LaCmCl6 in P-6 / DD-r2SCANH / net spin moment: 0.9 μB per atom
intermetallic Mg2Zr2Zn(001) surface in I4/mmm, no. 139, t_film = 10.3 Å / HSE06 hybrid DFT (remark: doubtful: it includes the strain energy of another functional's geometry) / surface energy γ: 0.7 J m⁻²
NbAgIn2 in P4/mmm / rev-vdW-DF2 / average DOS within approximately ±0.4 eV of the Fermi level: 0.417 states/eV per atom
intermetallic IrPt2CuAl8 in C222, no. 21 / r2SCAN meta-GGA / average DOS within approximately ±0.4 eV of the Fermi level: 0.385 states/eV per atom
intermetallic PdNiGa in P4/nmm, no. 129, Zn replacing Ga (ZnGa), site fraction 1/8 / r2SCAN+SOC (remark: doubtful: it includes the strain energy of another functional's geometry) / substitution energy E_sub: 0.8 eV
intermetallic RhNi4(110) surface in I4/m, no. 87, t_film = 11.9 Å / HSE06 hybrid DFT (remark: doubtful: the cells may be in different spin or electronic states, so their differences needn't come from the stated change) / net spin moment: 0.9 μB per atom
NbOCl2Br in C2, no. 5, Te replacing Br (TeBr), site fraction 1/6 / rVV10 / computed HOMO-LUMO gap: 0.153 eV
Au2ZnAl2 in Pmmn, (100) surface, 10.7 Å film / optB88-vdW / average DOS within approximately ±0.2 eV of the Fermi level: 0.300 states/eV per atom